Q: What does r2SCAN give for Ni3CoIr4Zr4Hf4 (space group P-43m)?
A: The theoretical band gap is 0.00 eV.

Q: What does PBEsol give for Pb6Mg2Te5SSe2 (space group P1)?
A: The theoretical band gap is 0.59 eV.

Task: estimate the HSEsol result for Sn2GaSb (space group I-42d).
Answer: theoretical band gap 0.00 eV

Q: What does PBEsol give for LaSc5Al4 (space group P4/mmm)?
A: The theoretical band gap is 0.00 eV.

Q: What does HSE06 give for Mo6Nb (space group R-3)?
A: The theoretical band gap is 0.00 eV.

Q: What does LDA give for ScMg5Ca4 (space group P4/mmm)?
A: The theoretical band gap is 0.00 eV.

Task: estimate the HSE12 result for the (010) surface of SnGeTe3 (space group Ima2) (slab thickness = 6.3 Å).
Answer: theoretical band gap 0.00 eV

Task: estimate the DD-r2SCANH result for ordered CdS0.5Se0.5 (space group I-42d).
Answer: theoretical band gap 1.98 eV

Q: What does r2SCAN+rVV10 give for the (10-10) surface of Cu3Pt3Ti2 (space group R32) (slab thickness = 6.1 Å)?
A: The theoretical band gap is 0.00 eV.

Q: What does HSEsol give for the (110) surface of Ni3Pt2 (space group I4/mmm) (slab thickness = 7.6 Å)?
A: The theoretical band gap is 0.00 eV.

As measured, bulk AlFe3 (Fm-3m) has a band gap of 0 eV (metallic, no gap).
Task: estimate the PBEsol+DMFT result for the (10-11) surface of AlFe3 (space group P6_3/mmc) (slab thickness = 9.0 Å).
Answer: theoretical band gap 0.00 eV

Task: estimate the PBEsol result for the (11-20) surface of Si4CGe3 (space group P3m1) (slab thickness = 9.2 Å).
Answer: theoretical band gap 0.34 eV